First-principles data

MACE-MPA-0 (machine-learned potential) run on AgAl5 (space group C2/m) finished: lowest optical-branch frequency at the BZ center (negative for an imaginary mode) = 68.80 1/cm
PBEsol run on Mg3MnO4 (space group C2/m, No. 12) finished: maximum spin magnetic moment on a single atom = 4.032 μB
GLLB-SC run on As2Se3, two-dimensional crystal, ε = +2.4% along the shortest lattice translation, zero transverse strain finished: calculated direct band gap = 1.310 eV
PBEsol run on Mg3Li2Au (space group P-3m1, No. 164), -0.75% (10-10) biaxial strain finished: electronic density of states near the Fermi level (within about 0.2 eV) = 0.340 states/eV per atom, elastic strain energy = 0.837 meV per atom, half-trace of the in-plane stress tensor (compression negative) = -0.799 GPa
GFN1-xTB (tight binding) run on bcc W finished: Voigt–Reuss–Hill shear modulus = 145.0 GPa, VRH Young's modulus = 372.2 GPa, C11 = 434.2 GPa, C12 = 211.5 GPa, C44 = 173.1 GPa, Poisson's ratio ν_H in the Hill approximation = 0.283 [lab value: shear modulus = 157 GPa (polycrystal, 298 K), Young's modulus = 410 GPa (bcc, 293 K), C11 = 522.39 GPa (cubic, single crystal, 297 K), C12 = 204.53 GPa (bcc, single crystal, 300 K), C44 = 160 GPa (bcc), Poisson's ratio = 0.28 (bcc)]
PBEsol run on TaNb2SbO10 (space group Pm, No. 6) finished: calculated bandgap = 1.4 eV
HSE06 run on CsRbAgAsCl6 (space group F-43m, No. 216), at the lattice parameters of CsRbAgSbCl6 finished: calculated bandgap = 2.3 eV
PBE run on Cu2Sc3GaO8 (space group R-3m), +1.5% biaxial strain in the (11-20) plane finished: calculated bandgap = 0.0 eV
PBEsol run on In2GaSbAs2 (space group P3m1, No. 156) finished: mean atomic volume = 28 Å^3/atom
HSE06@PBE run on 3C-SiC (space group F-43m, No. 216), +1.5% (110) biaxial strain finished: calculated direct band gap = 5.512 eV [lab value: unstrained SiC (3C, F-43m): smallest direct gap = 6.0 eV (298 K)]
PBE+D3(BJ) run on SnSSe, two-dimensional crystal, biaxial in-plane strain ε = +4.8% finished: calculated bandgap = 1.2 eV
PBE run on Co2GeSi (space group P2_1, No. 4), -0.8% (100) biaxial strain finished: longest Si–X distance (X = first-shell neighbor) = 2.848 Å, relative change in the (100) interplanar spacing = 0.735 %